Simulation summary

According to r2SCAN+rVV10, hafnium nitride iodide (space group No. 166) has a calculated monolayer band gap of 1.26 eV, a calculated monolayer direct band gap of 2.51 eV and a calculated SOC-included band gap Eg of the monolayer of 0.86 eV.

At the DFT-HSE06 level, C5H8LiNO4 (space group No. 1) shows a calculated monolayer band gap of 6.05 eV.

At the r2SCAN+rVV10 level, ZnCuSr2 (space group No. 160) shows a calculated monolayer band gap of 0.00 eV.

At the DFT-HSE06 level, ZrLi2I6 (space group No. 148) shows a calculated monolayer band gap of 2.70 eV.

According to DFT-HSE06, silicon monosulfide (space group No. 36) has a calculated monolayer band gap of 1.11 eV.

At the DFT-HSE06 level, Sc2BrCl3 (space group C2/m) shows a calculated monolayer band gap of 0.91 eV.

According to DFT-HSE06, AgIBr4 (space group C2/c) has a calculated monolayer band gap of 2.53 eV.

At the DFT-HSE06 level, TaHS2 (space group R3m) shows a calculated monolayer band gap of 3.30 eV.

According to r2SCAN+rVV10, AlGeTe3 (space group No. 36) has a calculated monolayer band gap of 0.00 eV.

At the DFT-HSE06 level, AsTeS2 (space group No. 1) shows a calculated monolayer band gap of 2.85 eV.

At the DFT-HSE06 level, ZrHfSeS5 (space group No. 6) shows a calculated monolayer band gap of 1.82 eV.

At the r2SCAN+rVV10 level, Th(HPO3)2 (space group P-3m1) shows a calculated monolayer band gap of 5.87 eV and a calculated SOC-included band gap Eg of the monolayer of 5.89 eV.

At the r2SCAN+rVV10 level, SnSiTe3 (space group No. 162) shows a calculated monolayer band gap of 0.00 eV.

At the DFT-HSE06 level, LiBrF6 (space group C2/m) shows a calculated monolayer band gap of 4.91 eV.

According to r2SCAN+rVV10, chromium thiophosphate (space group No. 12) has a calculated monolayer band gap of 0.37 eV and a calculated monolayer direct band gap of 0.39 eV.

According to DFT-HSE06, PdGeS3 (space group No. 36) has a calculated monolayer band gap of 1.86 eV.

At the r2SCAN+rVV10 level, Ba4AsO (space group Cm) shows a calculated monolayer band gap of 0.00 eV.

At the r2SCAN+rVV10 level, V2NiS5 (space group No. 63) shows a calculated monolayer band gap of 0.00 eV.

At the DFT-HSE06 level, ZrHf3S8 (space group No. 166) shows a calculated monolayer band gap of 2.06 eV.

According to DFT-HSE06, SrAgTeI (space group R-3m) has a calculated monolayer band gap of 2.70 eV.

At the DFT-HSE06 level, C10H8N6Se2Zn (space group No. 64) shows a calculated monolayer band gap of 2.80 eV.

According to DFT-HSE06, C4H13N3NiO6V2 (space group No. 2) has a calculated monolayer band gap of 3.17 eV.

At the r2SCAN+rVV10 level, Bi2Rh (space group No. 12) shows a calculated monolayer band gap of 0.00 eV.

According to DFT-HSE06, RhTlF6 (space group No. 12) has a calculated monolayer band gap of 2.91 eV.